r2SCAN+rVV10 predicts that a gain peak (mostly the O-H stretch of OH bonded to Hf) in the infrared difference spectrum (after less before, reacting groups only, field normal to the surface, 20 cm-1 line width) of the step Hf-O-H* + HfCl4 → Hf-O-HfCl3* + HCl (earlier: HfCl4 binds at O-H and loses Cl as HCl, then H2O replaces the grafted group's Cl with OH, releasing HCl (three times)) on α-cristobalite SiO2(101) with a single-silanol density of 4.9 nm⁻² (1.6 nm² cell) (remark: not checked against measurements; the product may have lower forms) has an infrared intensity per cell of a single line as high as the gain peak of 35 km/mol.
r2SCAN+rVV10 predicts that a gain peak (mostly the Ge-H stretch of GeH bonded to three Si) in the infrared difference spectrum (after less before, reacting groups only, field normal to the surface, 20 cm-1 line width) of the step SiH4(g) → SiH3* + H* (at neighbouring atoms of two dimers in one row (bare Ge and bare Ge)) on clean, 2×1-reconstructed (001) face of silicon (2.4 nm² cell) (remark: not checked against measurements; this method's intensities are noisy on Si and Ge, and weak ones by twofold or more; the product may have lower forms) has an infrared intensity per cell of a single line as high as the gain peak of 19 km/mol.
r2SCAN+rVV10 predicts that a gain peak (mostly the symmetric N-H stretch of weakly hydrogen-bonded NH2 bonded to Si) in the infrared difference spectrum (after less before, reacting groups only, field normal to the surface, 20 cm-1 line width) of the step N-H* + Si(nPr)Cl3 → N-Si(nPr)Cl2* + HCl on β-Si3N4(0001) functionalized with NH2 at 6.0/nm² and NH at 6.0/nm² (1.5 nm² cell) (remark: not checked against measurements; the product may have lower forms) has an infrared intensity per cell of a single line as high as the gain peak of 10 km/mol.